At the MS2 level, Cu2MgGeTe4 (I-42m) (at a pressure of 8 GPa) shows a calculated direct gap Eg,dir of 0.664 eV.
At the SG4 level, ZrGeO4 (Cmmm) (-0.75% (001) biaxial strain) shows a calculated direct gap Eg,dir of 1.400 eV.